DFT results

With optB88-vdW, we obtain for Rb2CaMgBi2 (P-4m2) a computed E_g (direct) of 0.602 eV.
As measured, unstrained Al2SiO5 (kyanite, P-1) has a band gap of 9.4 eV (300 K, normal-incidence specular reflectance). With M05, we obtain for kyanite (Al2SiO5) (P-1, triclinic) (+3% uniaxial strain along [010]) a computed E_g (direct) of 9.026 eV.
Calculations on K2HfBr5I (I4mm) with SCAN yield a computed E_g (direct) of 3.005 eV.
With PBEsol+D3, we obtain for Al5Sb3Te3 (Pmm2) (+1.5% biaxial strain in the (001) plane) a computed E_g (direct) of 0.798 eV.